{"compound": "tetragonal AsK3S4", "space_group": "#121", "method": "GW (G0W0@PBEsol)", "theoretical electronic band gap [eV]": 4.34}
{"compound": "tetragonal Mo3Pt2W3", "space_group": "#115", "system": "biaxially strained by -1.2% in the (001) plane", "method": "PBEsol", "average DOS within approximately ±0.2 eV of the Fermi level [states/eV per atom]": 0.796, "total energy per atom referenced to zero strain [meV per atom]": 4.588, "average of the two in-plane principal stresses (tension taken as positive) [GPa]": -3.844}
{"compound": "trigonal Ir3Si2", "space_group": "#164", "system": "biaxially strained by -1% in the (0001) plane", "method": "HSE12s", "theoretical electronic band gap [eV]": 0.00}
{"compound": "monoclinic AlMo4W", "space_group": "#12", "system": "biaxially strained by -1% in the (001) plane", "method": "HSE06", "V/N [Å3/atom]": 15.2}
{"compound": "orthorhombic B6CNa", "space_group": "#38", "system": "biaxially strained by +2% in the (001) plane", "method": "PBEsol", "V/N [Å3/atom]": 8.3}
{"compound": "monoclinic Pt2Se6Ti", "space_group": "#12", "method": "r2SCAN+D3(BJ)", "average electron effective mass [m₀]": 0.37}
{"compound": "triclinic CGe4SiSn4", "space_group": "#1", "system": "P = 3 GPa", "method": "PBEsol", "V/N [Å3/atom]": 22.8}
{"compound": "Tl2MnF5", "space_group": "P4/mmm", "method": "SOGGA11", "remark": "doubtful: it includes the strain energy of another functional's geometry", "enthalpy of formation [eV per atom]": -1.92}